Simulation summary

Task: estimate the r²SCAN result for the (023) surface of orthorhombic Sc2TiO5 (space group Cmc2_1, #36).
Answer: specific surface energy 1.1 J/m^2

Task: estimate the Slack's formula on r2SCAN's elastic constants result for Lu4Hf3O12 (space group P-1).
Answer: phonon thermal conductivity at T = 300 K (Slack model) 6.3 W m⁻¹ K⁻¹

Task: estimate the r2SCAN, for the best-conducting or the mean polarisation result for Ni3Sn-type Ti3In (remark: above a zero of ε1 at 0.36 eV that is too damped to count).
Answer: E_pl of the lowest plasmon mode (best-conducting or average polarization) 5.60 eV

Q: What does r²SCAN give for La2SnTe (space group C2/c)?
A: The bulk modulus B_0 is 50 GPa.